With hybrid DFT (HSE06), we obtain for a lanthanum-site vacancy in hexagonal La₂O₃ [P3̄m1] (charge -2, spin 1/2, about Cs symmetry, nucleus: La with 7 O at 2.31 to 2.79 Å, 2.73 Å from the atom with the most spin, mean of 2 alike) (remark: this charge is never the stable one; the state is in doubt; the isotropic part lacks core polarization) a smallest-magnitude principal value of the HFC tensor A(¹³⁹La) of 4.99 MHz, a principal ¹³⁹La hyperfine coupling of second-largest magnitude of -12.9 MHz and a ¹³⁹La A-tensor principal component (largest in magnitude) of -13.0 MHz.